Computed values

Within r2SCAN+U, Tl$_{2}$AuCrF$_{6}$ (space group Fm$\bar{3}$m) is found to have a net spin moment of 0.00 μB/atom.
Within r2SCAN meta-GGA, HfCoGa$_{5}$ (space group P4/mmm) is found to have a formation energy per atom of -0.34 eV atom⁻¹.